triclinic Ge3 Pt4 Se4 Sn1 (P1) by rMS-RPBEl (remark: doubtful: it includes the strain energy of another functional's geometry) => mixing energy relative to PtSnSe and PtGeSe in the Pca21 structure 17.20 meV/atom